Calculated properties

We ran HSE06 on K2CoF2Br2 [C2/m] and found that its lowest optical phonon at the zone centre (negative if imaginary) is 64.48 cm⁻¹.

We ran HSE06 on LaGaSi2 [P-3m1] and found that its lowest optical phonon at the zone centre (negative if imaginary) is 64.48 cm⁻¹.

We ran r²SCAN on hexagonal SrLiBi [P-6m2] and found that its lowest optical phonon at the zone centre (negative if imaginary) is 76.51 cm⁻¹.

When tetragonal PdNi2Al [P4/mmm] is calculated with PBEsol, the lowest optical phonon at the zone centre (negative if imaginary) is 154.7 cm⁻¹.

When monoclinic MgZn5CdTe7 [Cm] is calculated with HSE06, the lowest optical phonon at the zone centre (negative if imaginary) is 29.47 cm⁻¹.

We ran PET-OMat-S (machine-learned potential) on delafossite AgInO2 [R-3m] (under uniaxial strain of +2.4% in the [1-100] direction, other dimensions fixed) and found that its lowest optical phonon at the zone centre (negative if imaginary) is 79.19 cm⁻¹.

We ran r²SCAN on rhombohedral BeZn4Te5 [R3m] and found that its lowest optical phonon at the zone centre (negative if imaginary) is 32.67 cm⁻¹, its mean lattice thermal conductivity at 300 K is 16.14 W/(m K), its lattice thermal conductivity across the c axis at 300 K is 17.16 W/(m K) and its mean lattice thermal conductivity at 300 K with a single isotope of each element is 16.80 W/(m K).

We ran r²SCAN on orthorhombic Rb2InGaH4 [Amm2] (in the K2InGaH4 lattice) and found that its lowest optical phonon at the zone centre (negative if imaginary) is 73.24 cm⁻¹.

We ran PBEsol on CsPbTlCl6 [P312] (+2% biaxial strain in the (11-20) plane, other dimensions held) and found that its lowest optical phonon at the zone centre (negative if imaginary) is 12.24 cm⁻¹, its mean electronic relative permittivity is 2.993 and its long-wavelength refractive index (mean over directions) is 1.730.

We ran PET-OMAD-S (machine-learned potential) on orthorhombic WTi2Ru5 [Fmm2] and found that its lowest optical phonon at the zone centre (negative if imaginary) is 54.43 cm⁻¹.

When rhombohedral CaLa2Ir [R3m] (2 GPa) is calculated with HSE06, the lowest optical phonon at the zone centre (negative if imaginary) is 60.30 cm⁻¹.

We ran SevenNet-l3i5 (machine-learned potential) on rhombohedral Ag3Si2 [R-3m] and found that its lowest optical phonon at the zone centre (negative if imaginary) is 30.92 cm⁻¹.

We ran SevenNet-l3i5 (machine-learned potential) on trigonal GaB2P2Sb [P3m1] and found that its lowest optical phonon at the zone centre (negative if imaginary) is 93.20 cm⁻¹.

We ran HSE06 on orthorhombic VNi [Cmmm] (remark: doubtful: it relaxed to a cell whose proportions differ from the given one's by over 8%) and found that its lowest optical phonon at the zone centre (negative if imaginary) is -113.3 cm⁻¹.

When monoclinic YScAg4 [C2/m] (biaxially strained by +1% in the (010) plane) is calculated with PBEsol, the lowest optical phonon at the zone centre (negative if imaginary) is 77.50 cm⁻¹.

When tetragonal Cs2MgH4 [I4/mmm] (+2.4% (100) biaxial strain, out-of-plane dimension fixed) is calculated with PBEsol, the lowest optical phonon at the zone centre (negative if imaginary) is 59.73 cm⁻¹, the mean electronic relative permittivity is 3.736 and the long-wavelength refractive index (mean over directions) is 1.933.

When rhombohedral Ga4AlN2As3 [R3m] (+1% (0001) biaxial strain, out-of-plane dimension fixed) is calculated with r²SCAN, the lowest optical phonon at the zone centre (negative if imaginary) is 50.07 cm⁻¹.

We ran MACE-MPA-0 (machine-learned potential) on trigonal In3Al3N2As4 [P3m1] and found that its lowest optical phonon at the zone centre (negative if imaginary) is 25.70 cm⁻¹.

When CsCl-type RhIn [Pm-3m] (+1.6% biaxial strain in the (110) plane, other dimensions held) is calculated with LDA, the lowest optical phonon at the zone centre (negative if imaginary) is 160.7 cm⁻¹.

We ran PBEsol on monoclinic Li2PbGeS3Se [Cm] (biaxially strained by -2% in the (010) plane) and found that its lowest optical phonon at the zone centre (negative if imaginary) is 29.53 cm⁻¹, its mean electronic relative permittivity is 8.529 and its long-wavelength refractive index (mean over directions) is 2.920.

When InGaS2 [R3m] (+0.5% uniaxial strain along [0001]) is calculated with r2SCAN+D3(BJ), the lowest optical phonon at the zone centre (negative if imaginary) is 20.61 cm⁻¹.

We ran PET-MAD-S 1.6 (machine-learned potential) on Nb2WSi6 [C222] and found that its lowest optical phonon at the zone centre (negative if imaginary) is 167.6 cm⁻¹.

When trigonal Hf2PtSSe5 [P3m1] (4 GPa) is calculated with rVV10, the lowest optical phonon at the zone centre (negative if imaginary) is 30.28 cm⁻¹.

When Y2ScInN4 [Cmmm] (-3% uniaxial strain along [010], other dimensions held) is calculated with SevenNet-l3i5 (machine-learned potential), the lowest optical phonon at the zone centre (negative if imaginary) is 105.6 cm⁻¹.

When SrN3F [P21/m] is calculated with PET-MAD-S 1.6+D3(BJ) (machine-learned potential), the lowest optical phonon at the zone centre (negative if imaginary) is 75.73 cm⁻¹.

We ran PBEsol on trigonal YScZn2Ga2 [P-3m1] and found that its lowest optical phonon at the zone centre (negative if imaginary) is -77.37 cm⁻¹.

We ran HSEsol on cubic InNiSn [F-43m] and found that its lowest optical phonon at the zone centre (negative if imaginary) is 146.6 cm⁻¹.

When CuBS2 [I-42d] (+0.75% biaxial strain in the (100) plane) is calculated with r²SCAN, the lowest optical phonon at the zone centre (negative if imaginary) is 102.8 cm⁻¹, the mean electronic relative permittivity is 7.780 and the long-wavelength refractive index (mean over directions) is 2.789.

We ran PBEsol on tetragonal Pb3Si5 [I-42m] and found that its lowest optical phonon at the zone centre (negative if imaginary) is 45.19 cm⁻¹.

When RbNa2H3 [Immm] is calculated with PBEsol, the lowest optical phonon at the zone centre (negative if imaginary) is 74.04 cm⁻¹, the mean electronic relative permittivity is 3.099 and the long-wavelength refractive index (mean over directions) is 1.760.

When BaCoNiP2 [I-4m2] is calculated with HSE06, the lowest optical phonon at the zone centre (negative if imaginary) is 97.94 cm⁻¹.

We ran optB88-vdW on CrB-type VB [Cmcm] (biaxially strained by +1.2% in the (100) plane) and found that its lowest optical phonon at the zone centre (negative if imaginary) is 257.9 cm⁻¹.